Calculations on the PtNiGeSi(110) surface [P4mm, no. 99] (4.8 Å film) with DFT (LDA) yield a N(E) within ~0.2 eV of E_F of 0.279 states/eV per atom.
With DFT (r2SCAN), we obtain for GeAs [P4/mmm, no. 123] a N(E) within ~0.4 eV of E_F of 0.385 states/eV per atom.